crystal & space group & system & functional & remark & result \\
\hline
hexagonal perovskite barium nickel trioxide & - & substitutional scandium impurity at the barium site ($\mathrm{Sc_{Ba}}$), substitution level 1/6 & DFT (r2SCAN) & - & net spin moment of the cell 1 μB; largest spin moment on one atom 0.836 μB \\
ordered Mg$_{0.125}$Cd$_{0.5}$Hg$_{0.375}$S & P3m1 & substitutional aluminum impurity at the mercury site ($\mathrm{Al_{Hg}}$) (site 3 of 3), substitution level 1/9 & DFT (r2SCAN) & doubtful & net spin moment of the cell 0.333 μB; largest spin moment on one atom 0.027 μB \\
ZrIr2Ni & P4/mmm & Fe substituting for Ni, 1 in 8 & DFT-PBEsol & doubtful & net spin moment of the cell 1.061 μB \\
GaB$_2$P$_2$Sb & P3m1 & neutral native boron interstitial ($\mathrm{B_{i}}$), 24-atom supercell & DFT (r2SCAN) & doubtful: the moment doesn't fit the electron count, so bands are partly filled on this k-mesh & net spin moment of the cell 0.778 μB; largest spin moment on one atom 0.107 μB \\
SrCo$_2$Zn$_3$ intermetallic & P6/mmm & neutral strontium monovacancy ($\mathrm{V_{Sr}}$), 36-atom supercell & r²SCAN+rVV10 & doubtful & net spin moment of the cell 0.102 μB; largest spin moment on one atom 1.600 μB \\
magnesium metasilicate post-perovskite & Cmcm & substitutional chromium impurity at the silicon site ($\mathrm{Cr_{Si}}$), x_Cr = 25% & r²SCAN+rVV10 & - & net spin moment of the cell 2 μB; largest spin moment on one atom 1.818 μB \\
SrTa4O11 & P6322 & Fe substituting for Ta (site 2 of 2), 1 in 8 & DFT (r2SCAN) & - & net spin moment of the cell 3 μB; largest spin moment on one atom 2.451 μB \\
Sn$_3$HfS$_4$Se$_4$ & P3m1 & neutral sulfur monovacancy ($\mathrm{V_{S}}$) (site 1 of 4), 36-atom supercell & rev-vdW-DF2 & doubtful & net spin moment of the cell 0.247 μB; largest spin moment on one atom 0.045 μB \\
lithium silver titanium sulfide Li$_2$Ag$_2$TiS$_4$ & I$\bar{4}$2m & substitutional vanadium impurity at the titanium site, substitution level 1/4 & vdW-DF-C09 & - & net spin moment of the cell 1 μB; largest spin moment on one atom 0.912 μB \\
Ba$_2$PoMnO$_6$ & Fm$\bar{3}$m & neutral native manganese interstitial ($\mathrm{Mn_{i}}$), 40-atom supercell & DFT-PBEsol & not the ground state; doubtful: the moment doesn't fit the electron count, so bands are partly filled on this k-mesh & net spin moment of the cell 17.52 μB; largest spin moment on one atom 3.127 μB \\
ordered TaWS$_{3.5}$Te$_{0.5}$ & P1 & substitutional vanadium impurity at the tantalum site (4-fold site), substitution level 1/4 & HISS & - & net spin moment of the cell 3.12 μB; largest spin moment on one atom 1.714 μB \\
magnesium zinc oxide Mg$_5$ZnO$_6$ & R32 & substitutional phosphorus impurity at the oxygen site ($\mathrm{P_{O}}$) (site 1 of 3), substitution level 1/24 & r²SCAN-L & - & net spin moment of the cell 1 μB; largest spin moment on one atom 0.321 μB \\